DFT results

formula, functional, remark, result
surface reaction N₂H₄* + F* ⟶ NH₂NH* + HF* on the Ru(0001) slab, harmonic transition-state theory on RPBE//rev-vdW-DF2, a lower minimum lies just before the saddle, "log10 of the forward rate coefficient in s⁻¹ per surface site at 200 °C, for unit coverages of the reactants 11.8; log10 of the forward rate coefficient in s⁻¹ per surface site at 300 °C, for unit coverages of the reactants 12.0; log10 of the forward rate coefficient in s⁻¹ per surface site at 400 °C, for unit coverages of the reactants 12.2"
"loss of one H atom from adsorbed CH₂NH₂ to the Mo(110) surface, leaving CH₂NH* and H*", harmonic transition-state theory on rev-vdW-DF2, this method missed its lab check on barriers, "log10 of the forward rate coefficient in s⁻¹ at 200 °C 5.1; log10 of the forward rate coefficient in s⁻¹ at 300 °C 6.4; log10 of the forward rate coefficient in s⁻¹ at 400 °C 7.4; log10 of the site-normalized backward rate constant in s⁻¹ at unit coverages, 300 °C -2.2"